Simulation summary

Q: What does DFT-r2SCAN give for an O atom (bonded to 3 Ga and 1 Zn; to 2 Ga and 1 Zn without the defect; 2.57 Å from the defect) at an O vacancy holding one H (charge +1; as H on metal; the missing O was bonded to 1 Ga and 2 Zn; nearest metals Zn at 1.9 Å, Zn at 2.1 Å, Ga at 2.1 Å, Zn at 2.8 Å and In at 3.3 Å) in glassy InGaZnO4 (remark: not checked against measurements; a learned potential made the glass; includes a lasting rearrangement of the glass; without the cell's charged background, about 0.2 eV higher per unit of positive charge; with the core hole its sign may differ)?
A: The initial-state O 1s binding-energy shift (relative to its element's mean in the defect-free film) is 0.69 eV and the initial-state O 1s binding-energy shift (relative to the same atom without the defect) is 0.81 eV.